Computed values

When a 2D sheet of Ge₂PBr (-2% equibiaxial in-plane strain) is calculated with r2SCAN, the ionization potential (IP) is 5.29 eV.